Calculated properties

## surface reaction TaNI3(a) → TaNI2(a) + I(a) on the N termination of ε-TaN(10-11)
harmonic transition-state theory on RPBE//rev-vdW-DF2 results
remark: the saddle has no imaginary mode on a rigid slab
log10(k_f/s⁻¹) at 200 °C: 12.3
log10(k_f/s⁻¹) at 300 °C: 12.3
log10(k_f/s⁻¹) at 400 °C: 12.3
lg(k_rev/s⁻¹) at 300 °C, site-normalised, unit coverages: 7.2

## gaseous Ge(hmds)(OH), name: (bis(trimethylsilyl)amido)(hydroxo)germanium
ωB97M-V//ωB97X-D3(BJ) results
ΔE_relax (cation, neutral geometry → cation geometry): -0.71 eV

## MgO, Ga–vacancy complex (Ga_Mg–V_Mg), ground-state structure at each charge state q
HSE06 results
remark: the supercell may bias an open shell's anisotropy; not checked against measurements
lowest eigenvalue of the elastic dipole tensor in charge state 0 (positive for lattice expansion): -2.2 eV
median of the three elastic dipole tensor eigenvalues for the defect with charge 0 (positive when the crystal tends to expand): 1.0 eV
largest eigenvalue of the defect force-dipole tensor at charge 0 (positive when the defect expands the lattice): 1.0 eV

## Sc(N(CH3)2)3(g) + CH3(g) → Sc(CH3NCH2)(N(CH3)2)2(g) + CH4(g)
ωB97M-V//ωB97X-D3(BJ) results
Eckart tunnelling factor κ at 100 °C for the highest TS: 1.1
Eckart tunnelling factor κ at 200 °C for the highest TS: 1.1
Eckart tunnelling factor κ at 300 °C for the highest TS: 1
Eckart tunnelling factor κ at 400 °C for the highest TS: 1

## bare Ni(111) surface, etch step CHF3(g) → CHF2 (on 1 Ni) + F (on 3 Ni) (CHF3 breaking its C-F bond), periodic surface cell, 0.83 nm² in area
transition-state theory on RPBE//r2SCAN+rVV10 results
remark: not checked against measurements
log10(rate/s⁻¹) per free site, from the gas at 1 Torr and 25 °C: -29.7
log10(rate/s⁻¹) per free site, from the gas at 1 Torr and 250 °C: -15.4
log10(rate/s⁻¹) per free site, from the gas at 1 Torr and 600 °C: -7.6

## Mo(CO)6/α-cristobalite SiO2(101) with 4.9 F nm⁻², associative (non-dissociative) adsorption at 0.61 nm⁻²
RPBE-D3//r2SCAN+rVV10 results
remark: not checked against measurements
adsorption energy, negative when adsorption is favourable: -0.44 eV

## amorphous In-Ga-Zn oxide (In:Ga:Zn = 1:4:1), O atom (of a hydroxyl; neighbours Ga at 1.84 Å (which has 4 O), Zn at 2.05 Å (4 O); H at 0.981 Å; 0.98 Å from the defect) at interstitial H (charge +1; as a hydroxyl; nearest metals Ga at 2.4 Å, Zn at 2.5 Å, Ga at 3.1 Å, Ga at 3.2 Å and Ga at 3.3 Å)
r2SCAN results
remark: such values missed their lab check; a learned potential made the glass; includes a lasting rearrangement of the glass
¹⁷O C_Q: 7.58 MHz
quadrupole asymmetry parameter η: 0.65

## Bi at an Zr site in a-Ni50Zr50, average over sites
RPBE on r2SCAN geometries results
remark: not checked against measurements; a learned potential made the glass; only 2 sites gave a value; sites were chosen for an easy hop of the host's atom
defect-pair binding energy with a neighbouring V_Zr (positive: attractive, negative: repulsive): 0.14 eV
energy barrier for hopping into an adjacent Zr vacancy: 0.20 eV

## reaction (Cp)* → cyclo[CCHCHCHCH]* + H* on Si-terminated MnP-type RhSi(011) (axes b < a < c) precovered with 12.6 Si per nm², slab area 1.58 × 10⁻¹⁴ cm² per cell
RPBE//rev-vdW-DF2 results
remark: the barrier may be too high, as the path starts above the reactants' lowest state; the surface itself rearranges; the search may have missed a lower arrangement of the layer; the clean surface was searched harder than the layer
change in transition-state energy from the clean surface, with both energies relative to the gas: 0.13 eV

## monoclinic O2Zr, substitutional Rh on the Zr site, net charge +1, spin quantum number 1, approx. C1 local symmetry
HSE06 results
total net spin on oxygen atoms: 0.86 electrons
total net spin on rhodium atoms: 1.14 electrons
total net spin on zirconium atoms: 0.00 electrons

## zircon-type O4SiZr, substitutional Pd on the Si site
DD-RSH-CAM results
0–0 transition energy for hole capture starting from charge state -2: 4.20 eV
lattice relaxation energy for hole capture by the -2 charge state: 1.16 eV
average phonon energy for hole capture in charge state -2: 71 meV
lower-bound estimate of the Huang–Rhys parameter S for hole trapping in charge state -2: 16.4
classical energy barrier for hole capture by multiphonon emission at charge -2: 2.01 eV
emission maximum assuming radiative hole capture by a center of charge -2: 3.05 eV

## β-N4Si3 (space group P6_3/m), substitutional P on the N site, P at the 6h N site, relaxed off-centre, charge -2, free-carrier scattering excluded, defect density 1×10²⁰ cm⁻³, T = 300 K, RTA solution of the BTE
r2SCAN + T-matrix and Boltzmann transport results
remark: this method missed its lab check on dopants that give free carriers; the defect's scattering is probably a little low; this method makes the pure crystal's conductivity far too high
ν at 50% cumulative κ_L: 2.6 THz
phonon mean free path at 50% cumulative thermal conductivity: 520 nm

## N on O's site near the interface of amorphous Al2O3 on β-Ga2O3(-201), depth 3.3 Å in β-Ga2O3 (from interface 1)
TASK results
remark: one site in one model; the same calculation in HSE06 missed its lab check
E(+2/0) − E_V(β-Ga2O3): 0.73 eV
E(0/-1) − E_V(β-Ga2O3): 2.06 eV

## Ti3SiC2 (space group P63/mmc), H trapped at a vacancy of Si, H next to 3 Ti
r2SCAN results
shortest hydrogen-titanium distance: 1.95 Å
H offset from the closest perfect-lattice Si position (a vacancy): 1.17 Å

## reaction Al(acac)Cl* → Al(acac)* + Cl* on Al-terminated NiAl(100), acac: acetylacetonate
r2SCAN+rVV10//rev-vdW-DF2 results
remark: this method puts whole depositions too far uphill
reaction energy at infinite separation of the adsorbed species: 0.58 eV

## In-Ga-Zn oxide (amorphous, 1:1:2 metal atomic ratio), In atom (neighbours O at 2.14, 2.17, 2.18 and 2.18 Å; H at 2.38 Å; nearest metal Zn at 2.75 Å; 2.02 Å from the defect) with the most spin in its sphere at an O vacancy holding one H (charge 0; as H on metal; the missing O was bonded to 3 In and 1 Zn; nearest metals Zn at 1.9 Å, In at 2.0 Å, In at 2.3 Å, In at 2.6 Å and Zn at 3.7 Å)
LAK on r2SCAN geometries results
remark: not checked against measurements; a learned potential made the glass; it may ionize in a larger cell; the isotropic part lacks core polarization; this form is never the stable one in HSE06
A_iso(¹¹⁵In): 5173 MHz
weakest principal hyperfine coupling to the indium-115 nucleus: 5102 MHz
principal hyperfine parameter A_ii of ¹¹⁵In (second largest in magnitude): 5108 MHz
principal hyperfine parameter A_ii of ¹¹⁵In (largest in magnitude): 5309 MHz

## H-terminated Ge(100)-(2×1), one H per dimer atom, etch step (*Ge)2(*GeH)GeH + H(g) → (*Ge)(*GeH)GeH2 + *Ge• (H• breaking the Ge-Ge back bond), periodic surface cell, 1.28 nm² in area
r2SCAN+rVV10 results
bond length of the newly formed Ge–H bond in the product state: 1.53 Å

## Si dangling bond (backed by three O) with added S near the interface of SiO2 on Si0.75Ge0.25(110) strained to Si, 4.3 Å into the a-SiO2 from interface 2
HSE06 results
remark: one site in one model
net spin moment, q = -1: 0.00 μB
d_min of the S atom (bond to Si, q = -1): 1.972 Å
Q(S) from IAO analysis, charge state -1: -0.76 e

## cubic O3Y2 (space group Ia-3), C–vacancy pair moving on the O sublattice, path: the lowest for long-range travel, charge -2
r2SCAN results
remark: a doubtful electronic state; not checked against measurements
migration energy ΔE_m: 2.27 eV

## oxygen vacancy near the a-SiO2/β-Ga2O3(010) interface, 0.8 Å into the β-Ga2O3 from interface 1, at a site bonded to 2 Ga + 1 Si
TASK results
remark: one site in one model; a metastable level in HSE06; includes a wider rearrangement of the stack; the same calculation in HSE06 missed its lab check
E(+2/+1) − E_V(β-Ga2O3): 2.19 eV

## HfO2 (space group Pca21), Mg on Hf's site next to Ti on Hf's site, charge -1, spin 1/2, about C1 symmetry, nucleus: Mg with 7 O at 2.08 to 2.46 Å, part of the defect, 2.08 Å from the atom with the most spin
PBEsol on HSE06 geometries results
remark: this charge is never the stable one; the electron may be partly the host's own
magnesium-25 quadrupole coupling constant eQV_zz/h: 9.21 MHz
∫(ρ↑ − ρ↓) dV over the atom's Voronoi cell: -0.004 electrons

## model structure 2 for the SiO2-on-Si(111) system, Si atom (bonded to 3 Si at 2.36 to 2.37 Å; 0.0 Å from the defect's centre; 0.6 Å into the Si from the interface) at a Si dangling bond (backed by three Si, a centre of the Pb family) (charge -1; 0.6 Å into the Si from the interface) in a stack
HSE06 ΔSCF results
remark: atoms' shifts narrowly missed their lab check; one small model of the interface; the frozen core made Si's shifts 12% too large in test molecules
Si 2p BE shift (zero at the mean line inside defect-free Si): -1.52 eV

## hydroxyl-terminated hexagonal La2O3(0001) with a surface OH density of 10.0 nm⁻², Zr atom (in C6H18N3Zr; bonded to 3 N, and to 3 O of the surface) of the adsorbed product of the step O-H* + Zr(NMe2)4 → O-Zr(NMe2)3* + HNMe2, adsorbed at an areal density of 0.83/nm²
r2SCAN ΔSCF on r2SCAN+rVV10 geometries results
remark: not checked against measurements; one of several forms of this termination; the surface is metastable, as it has a lower form; the product may have lower forms; less sure for a transition metal in a compound
initial-state part of the Zr 3d5/2 shift (relative to Zr bonded to 4 N in gaseous Zr(NMe2)4): -0.49 eV

## gaseous CoCp(PMe3), name: (cyclopentadienyl)(trimethylphosphine)cobalt
binary-encounter-Bethe (BEB) theory on Hartree-Fock orbitals with an ωB97M-V threshold results
remark: not checked against measurements
total electron-impact ionization cross section at 50 eV: 24.5 Å²
total electron-impact ionization cross section at 70 eV: 26.2 Å²
total electron-impact ionization cross section at 100 eV: 25.9 Å²
total electron-impact ionization cross section at 200 eV: 21.1 Å²
total electron-impact ionization cross section at 500 eV: 12.8 Å²
total electron-impact ionization cross section at 1000 eV: 7.89 Å²

## Cl-capped (001) face of silicon with 2×1 periodicity, band of the symmetric Si-Cl stretch of Cl bonded to Si (mixed with the Si-Si stretch of Si bonded to three Cl and Si; motion of the slab's own bonds; one mode per cell) at the reacting site after the step SiCl2(g) + Cl* → SiCl3* (at a surface Si atom), computational cell 2.4 nm² in area
PBEsol results
remark: not checked against measurements; the product may have lower forms; less sure, as it couples to atoms that were held
infrared band strength per cell for out-of-plane polarisation: 2.5 km/mol

## Hf(CH3O)(MeCp)2 adsorbed on Hf/N-terminated HfN(100)
rev-vdW-DF2 results
longest C-C bond length in the adsorbate: 1.50 Å
Hf–O bond length in the adsorbate: 2.20 Å
C–O bond length in the adsorbate: 1.41 Å

## gaseous HfCl2(NH3)⁻, doublet, in loosely held pieces, anion of: amminedichlorohafnium
ωB97X-D3(BJ) results
minimum interatomic separation between Hf and Cl: 2.407 Å
Hf-N internuclear distance: 3.959 Å

## Ir(100) slab, initially bare, with S surface coverage of 10.2 atoms per square nanometre, periodic surface cell, 1.18 nm² in area
r2SCAN+rVV10 results
N_broken (back bonds, per cell): 0

## the reaction Ru(C6H6)(tmm)* → Ru(cyclo[CCHCHCHCHCH])(tmm)* + H* on Ru(0001) precovered with 3.1 tmm per nm², 1.59 nm² cell, tmm: trimethylenemethane
rev-vdW-DF2 results
remark: the barrier may be too high, as the path starts above the reactants' lowest state
carbon-hydrogen distance in the activated complex (bond being broken): 1.57 Å
TS imaginary mode frequency with a frozen slab (absolute value): 823 cm-1
Bader charge on the adsorbate in the transition state (net): -0.26 e
ΔZPE‡ (forward): -0.17 eV

## CF2 on the AlN(0001) surface with three F atoms per four top-layer Al, associative (non-dissociative) adsorption at 1.00 nm⁻²
r2SCAN+rVV10 results
remark: not checked against measurements; the slab has an unscreened polarization field; at best metastable, as a reacted form is lower in r2SCAN+rVV10; a bond of the surface opens
adsorption energy, negative when adsorption is favourable: -1.78 eV

## BF3 on GaN(0001), top Ga atoms three-quarters OH-terminated and one-quarter H2O-terminated, associative (non-dissociative) adsorption at 0.95 nm⁻²
r2SCAN+rVV10 results
remark: the slab has an unscreened polarization field; the surface is metastable, as it has a lower form
surface deformation energy: 0.92 eV
adsorbate preparation energy: 1.81 eV
adsorbate-slab interaction energy, excluding deformation energies: -4.21 eV
E_c^nl contribution to E_ads: -0.23 eV
ZPE change on adsorption: 0.03 eV
highest harmonic ν̃ of the adsorbate: 1191 cm-1

## NH2NH(ads) on CH2CHCHCH2-precovered Mo(110) with a CH2CHCHCH2 areal density of 1.8 × 10^14 cm⁻², slab area 1.12 × 10⁻¹⁴ cm² per cell
optB88-vdW//rev-vdW-DF2 results
remark: the same calculation in rev-vdW-DF2 missed its lab check on clean surfaces; the layer has a lower arrangement that the search missed
formation energy relative to NH3(g) and H2(g): -0.06 eV
shift in adsorption energy vs. the clean surface (positive if weaker): 0.34 eV